Computed values

tetragonal (P42/nmc) HfO2 with Lu on 6.25% of the cation sites and compensating vacancies on 1.56% of the O sites (clamped to the polar phase's (111) plane at 0% biaxial strain, in its own lowest orientation, one quasi-random Hf30Lu2O63 cell) was studied in r²SCAN+rVV10 (remark: the tetragonal cell is distorted, and is tetragonal only on average), where its average Born effective charge of Lu equals 3.91 e, its average Born effective charge of Hf equals 5.21 e and its average Born effective charge of O equals -2.61 e.